compound & symmetry & case & method & result \\
\hline
monoclinic RaGeO3 & C2/c, no. 15 & - & HSE & computed band gap 5.13 eV \\
hexagonal Ga2TaN2 & P6_3/mmc, no. 194 & - & r2SCAN+rVV10 & density 8.00 g/cm³; energy above the convex hull of competing phases 354 meV per atom; cohesive energy 5.30 eV per atom; total DOS at the Fermi energy 0.26 per eV per atom \\
PbSnSeS & P4/nmm & - & rev-vdW-DF2 & magnetization M 0.00 μB per atom \\
rhombohedral KSb(PO4)2 & R-3, no. 148 & gap: G0W0 & the Bethe-Salpeter equation (on r2SCAN's bands) & E_b^BSE (lowest singlet exciton) 1.430 eV; energy offset ΔE of the lowest optically bright exciton from the lowest singlet state 225 meV; E(first non-dark singlet) − E(S_1) 225 meV; total oscillator strength per unit volume of the lowest-energy bright exciton 0.11 per nm³; lowest bright exciton oscillator strength for optimally polarised light 0.2 per nm³; singlet–triplet exchange splitting of the lowest exciton 235.3 meV \\